Simulation summary

compound & symmetry & theory & result \\
\hline
ScNb$_3$H$_8$ & Pm$\bar{3}$m, no. 221 & GGA-PBEsol & rise of the phonon-limited resistivity with temperature at 300 K 0.38 % per K; product of density and phonon-limited resistivity at 300 K 164.8 μΩ cm g/cm³ \\
YbNi2P2 & I4/mmm & GGA-PBEsol & rise of the phonon-limited resistivity with temperature at 300 K 0.38 % per K \\
MgAl$_2$Si$_2$ & P$\bar{3}$m1, no. 164 & GGA-PBEsol & rise of the phonon-limited resistivity with temperature at 300 K 0.37 % per K \\
CsCl-type LiPd & Pm-3m & GGA-PBEsol & rise of the phonon-limited resistivity with temperature at 300 K 0.37 % per K \\